{"compound": "the reaction IrF6* + Si* → IrF5* + SiF* on Ir(111)", "method": "rev-vdW-DF2", "Ir-F distance in the transition state (breaking bond) [Å]": 2.32, "F-Si distance in the transition state (forming bond) [Å]": 2.35, "magnitude of the transition state's imaginary frequency (rigid slab) [cm-1]": 149, "net Bader charge on the adsorbate in the transition state [e]": -0.37, "zero-point correction to the forward barrier [eV]": -0.03}